Zr₂N (I4₁/amd), under biaxial strain of +4.5% in the (001) plane, other dimensions fixed
functional: HSEsol
theoretical energy band gap: 0.00 eV

CaAs2S3O (Cm)
functional: PBEsol
hole effective mass (harmonic mean over directions): 1.237 m_0

cubic MgO₂, -3% biaxial strain parallel to (001)
functional: PBEsol
min. optical phonon freq. at Γ (imag. as negative): 205.9 cm⁻¹

InAuI₄ (I4̄)
functional: HSE06
calculated density: 5.052 g/cm^3
mean nearest-neighbour distance: 2.756 Å
a-axis length: 6.643 Å
lattice parameter c: 12.21 Å
mean distance between the gold site and the 4 closest atoms: 2.805 Å

Zr₂HfSe₃Te₃ (P3m1)
functional: rVV10
B_0: 31 GPa

AuTiCl₆ (P1̄), using the ZrAuCl₆ cell parameters
functional: rVV10
DOS within ~0.2 eV of E_F: 0.362 states/eV per atom
degree of spin polarisation around E_F: 9.23 %
highest spin moment of any atom: 0.311 Bohr magnetons

Hf₂SSe₂Te (P3m1), under uniaxial strain of -0.75% in the [112̄0] direction
functional: rev-vdW-DF2
DOS within ~0.2 eV of E_F: 0.215 states/eV per atom

Cu2SiS3 (Cmc21), +1.5% biaxial strain in the (010) plane
functional: r²SCAN
mean atomic volume: 17.8 Å³ per atom